Simulation summary

amorphous SiO2 with 4.1 OH per nm², reaction O-Si(NCO)3* + H2O → O-Si(NCO)2(OH)* + HNCO (co-reactant's ligand exchange; following O-H* + Si(NCO)4 → O-Si(NCO)3* + HNCO; the grafted Si is bonded to one O of the surface), 1.45 nm² cell
functional: RPBE//r2SCAN+rVV10
remark: r2SCAN+rVV10 missed its lab check on barriers; a higher saddle may lie on the way; one patch of a glass that a learned potential made
activation barrier (from the adsorbed state): 1.06 eV
transition-state energy (relative to the separated reactants): 0.91 eV
reverse barrier (from the adsorbed products): 1.56 eV